## La<sub>2</sub>Y<sub>3</sub>(11-20) slab (space group R-3m), d<sub>slab</sub> = 7.2 Å
HSE12 results
density of states within about 0.2 eV of the Fermi level: 1.043 states/eV per atom

## 2H-BaNiO3 (space group P63/mmc, #194), point defect Cu_Ni, 1 in 6
HLE17 results
net spin moment of the cell: 0.994 μB
largest spin moment on one atom: 0.331 μB

## NiF<sub>4</sub> (space group P-1), O<sub>F</sub> center (3-fold site), substitution level 1/28
rVV10 results
remark: doubtful: it relaxed to a cell whose proportions differ from the given one's by over 8%
calculated widest gap near the Fermi level: 0.763 eV
calculated gap between filled and empty levels: 0.485 eV

## RhPtPd<sub>2</sub>Ga<sub>2</sub> (space group Pmc2<sub>1</sub>)
PET-MAD-S 1.6 (machine-learned potential) results
volume: 14 Å³ per atom

## Cs2PoCl2Br4 (space group I4/mmm), (101) surface, 6.3 Å film
r²SCAN results
electron affinity: 3.4 eV

## Ba<sub>2</sub>Ti<sub>5</sub>O<sub>9</sub> (space group P4/mmm)
PBEsol+DMFT results
largest lasting moment of a d shell in the paramagnet: 0.255 μB
largest instantaneous moment of a d shell: 1.443 μB

## Fe<sub>2</sub>Rh<sub>3</sub>Cu (space group P-3m1)
r²SCAN results
volume: 13 Å³ per atom

## USiSe (space group I4/mmm)
HSE results
largest spin moment on one atom: 1.965 μB

## Sc<sub>2</sub>In<sub>2</sub>S(11-20) slab (space group R-3m), d<sub>slab</sub> = 3.5 Å
DFT-LDA results
calculated band gap: 0.0 eV

## AcZn<sub>2</sub>VN<sub>4</sub> (space group I-42m), Va<sub>N</sub><sup>0</sup> center, calculated in a cell of 32 atoms
GGA-PBEsol results
calculated widest gap near the Fermi level: 0.965 eV
calculated gap between filled and empty levels: 0.000 eV

## Y<sub>4</sub>PtCu<sub>3</sub> (space group Pmm2)
r²SCAN results
formation energy: -0.6 eV per atom

## Ta6WMo (space group I4/mmm), neutral Mo vacancy, 32-atom cell
r²SCAN results
mean outward shift of the defect site's first shell of neighbours: -0.015 Å
largest shift of a host atom: 0.033 Å

## ordered Cd<sub>0.5</sub>Zn<sub>0.5</sub>S (space group F-43m), S<sub>i</sub><sup>0</sup> center, 32-atom supercell, referenced to the pure elements
r2SCAN+D3(BJ) results
remark: doubtful: it includes the strain energy of another functional's geometry
formation energy: 1.4 eV

## Ti<sub>7</sub>Co<sub>6</sub> (space group R-3m)
MEAM (force field) results
remark: without LO-TO splitting
highest zone-center phonon: 385 cm⁻¹

## sulphotsumoite (Bi<sub>3</sub>Te<sub>2</sub>S), Co<sub>Bi</sub> center (next to 6 Te), substitution level 1/18
PET-OMat-S (machine-learned potential) results
remark: doubtful: it includes the strain energy of another functional's geometry
substitution energy: 1.2 eV

## Ba2Bi2O2Te3 (space group C2/m), (010) surface, 8.7 Å film
HSE results
calculated smallest direct gap: 1.726 eV